Computed values

## clean (110)-oriented NiAl surface, reaction Ru(tmm)(CO)3 → Ru(CO)3* + tmm* (Ru(tmm)(CO)3 = tricarbonyl(trimethylenemethane)ruthenium), 0.92 nm² cell
r²SCAN+rVV10 results
remark: the saddle covers only part of the step; the saddle may be that of another motion
Bader atomic charge of the Ni atom taking part in the reaction, at the transition state: -1.36 e
Bader atomic charge of the Al atom taking part in the reaction, at the transition state: 1.61 e
Bader atomic charge of the Ru atom taking part in the reaction, at the transition state: -0.27 e

## NiSi(010) without adsorbates, in the Pnma convention that takes b as the shortest axis, reaction HfCp(NMe2)3 → C11H22HfN3* + H* (by C-H scission; HfCp(NMe2)3 = (cyclopentadienyl)tris(dimethylamido)hafnium), 1.13 nm² cell
r²SCAN+rVV10 results
remark: crowded by its periodic images; the slab has a lower form
Bader atomic charge of the Ni atom taking part in the reaction, at the transition state: -0.28 e
Bader atomic charge of the Si atom taking part in the reaction, at the transition state: 0.86 e
Bader atomic charge of the C atom taking part in the reaction, at the transition state: 0.13 e
Bader atomic charge of the H atom taking part in the reaction, at the transition state: -0.05 e